optB88-vdW//rev-vdW-DF2 run on Rh(111) surface step N2H4(a) → NH2NH(a) + H(a) (1.9 MeCp/nm² preadsorbed), A = 1.57 nm² (remark: the same calculation in rev-vdW-DF2 missed its lab check on clean surfaces' barriers; any barrier to entering the layer is left out) finished: transition-state energy relative to the gas-phase reactant = -0.40 eV